We ran r2SCAN on a neutral Te vacancy in Cd4Se3Te (space group P-4m2) (32-atom cell, from the pure elements) and found that its E_form is 2.9 eV.

When tetragonal InAg2Zr(110) surface (space group No. 99) (4.5 Å thick) is calculated with PBEsol, the near-Fermi-level density of states (DOS, window half-width ≈ 0.2 eV) is 0.906 states/eV per atom.

When a neutral Sc-on-Co antisite defect in cubic Co2Sc (space group No. 227) (24-atom simulation cell) is calculated with r2SCAN, the near-Fermi-level density of states (DOS, window half-width ≈ 0.4 eV) is 0.829 states/eV per atom, the spin polarization near the Fermi level is -36.68 %, the total spin magnetic moment of the cell is 14.73 μB and the maximum atom-resolved spin moment is 1.574 μB.

When B2 PtAl (space group Pm-3m) is calculated with MACE-MPA-0 (machine-learned potential), the atomic volume is 15 Å³ per atom.

We ran PBEsol on tetragonal Y2SbTe(110) surface (space group No. 123) (15.3 Å thick) (remark: doubtful) and found that its near-Fermi-level density of states (DOS, window half-width ≈ 0.2 eV) is 0.419 states/eV per atom.

When triclinic Zr6Si2O15F (space group No. 1) (middle pair) is calculated with HSE03, the calculated maximum bandgap in the neighbourhood of the Fermi energy is 4.307 eV, the calculated electronic gap between occupied and empty levels is 0.632 eV, the total spin magnetic moment of the cell is 0.000 μB and the maximum atom-resolved spin moment is 0.463 μB.

We ran r²SCAN-L on cubic Al8IrAgCo6 (space group No. 221) and found that its near-Fermi-level density of states (DOS, window half-width ≈ 0.4 eV) is 0.397 states/eV per atom and its spin polarization near the Fermi level is 36.34 %.

When a substitutional Na impurity at the Co site in L12-ordered Pt3Co (site fraction 1/8) is calculated with PBEsol, the unit-cell parameter a is 3.842 angstrom, the avg. dopant–NN distance (12 neighbors) is 2.757 angstrom and the change in average atomic volume is 0.958 %.